First-principles data

* beta′-MgAg(111): r2SCAN meta-GGA workfunction 3.78 eV
* TbAl₂Ge₂(011̄3) (space group P3̄m1): r2SCAN meta-GGA workfunction 4.14 eV
* titanium tritelluride(101) (space group P2₁/m): r2SCAN+rVV10 workfunction 4.65 eV
* HoAu(111) (space group Cmcm): r2SCAN meta-GGA workfunction 3.44 eV
* CoAs2 (space group P21/c), (100) surface, no spin: r2SCAN meta-GGA workfunction 4.99 eV
* Li₂In₃Sn₃(110) (space group Imm2): r2SCAN meta-GGA workfunction 3.80 eV
* sodium titanium disulfide(101̄2) (space group P6₃/mmc): r2SCAN meta-GGA workfunction 4.07 eV
* Mo₂CH(101̄4) (space group R3̄m): r2SCAN meta-GGA workfunction 4.09 eV
* SrPt₂As₂(101) (space group I4/mmm): r2SCAN meta-GGA workfunction 4.57 eV
* Zr₃Ta₂Ge₃(112̄2) (space group P6₃/mcm): r2SCAN meta-GGA workfunction 3.86 eV
* Na₄Pd₂O(101) (space group I4/mmm): r2SCAN meta-GGA workfunction 2.58 eV
* YPd₃O₄(211) (space group Pm3̄n): DFT (PBEsol) workfunction 4.89 eV
* Nb₂Ni(001) (space group I4/mcm), spin polarisation off: r2SCAN meta-GGA workfunction 4.24 eV
* Li2PdSi (space group F-43m), (110) surface: r2SCAN meta-GGA workfunction 3.82 eV
* Ba₃Bi₄O₁₂(211) (space group Im3̄m): r2SCAN+rVV10 workfunction 4.64 eV
* HfZr₂O(113) (space group Pnna): r2SCAN meta-GGA workfunction 3.69 eV
* GdMnCu4 (space group F-43m), (100) surface: r2SCAN meta-GGA workfunction 4.04 eV
* U8VMo2Tc (space group Pmmm), (001) surface: DFT-LDA workfunction 4.34 eV
* ScHfB₄(112̄4) (space group P6/mmm): r2SCAN meta-GGA workfunction 3.77 eV
* LiCuSb(112̄0) (space group P6̄m2): r2SCAN meta-GGA workfunction 4.38 eV
* Sr₂CaGa₈(114) (space group Immm): r2SCAN meta-GGA workfunction 3.67 eV
* iron ditelluride(100) (space group Pa3̄): r2SCAN+rVV10 workfunction 4.66 eV
* HfPd₂Au₃(010) (space group C2/m): r2SCAN meta-GGA workfunction 4.74 eV
* Ti₃NbN₄(101̄2) (space group P6₃/mmc): r2SCAN meta-GGA workfunction 3.45 eV
* D019 Ti₃In(202̄1) (space group P6₃/mmc): r2SCAN meta-GGA workfunction 4.14 eV
* Mn2Co4InSn (space group R-3m), (01-18) surface: r2SCAN meta-GGA workfunction 4.54 eV
* ThCu₅Sn(101) (space group Pnma): r2SCAN+rVV10 workfunction 4.38 eV
* DyCo2B2 (space group I4/mmm), (103) surface, no spin: r2SCAN meta-GGA workfunction 3.94 eV
* tantalum carbide(101̄0) (space group P6₃/mmc): r2SCAN meta-GGA workfunction 3.86 eV [experimental value: TaC (Fm-3m): work function = 3.8 eV]
* NbRuB(101) (space group Pmma): r2SCAN meta-GGA workfunction 3.94 eV
* PtAu₄(101) (space group I4/m): r2SCAN meta-GGA workfunction 5.14 eV
* PdAgAu2 (space group P4/mmm), (212) surface: r2SCAN meta-GGA workfunction 4.83 eV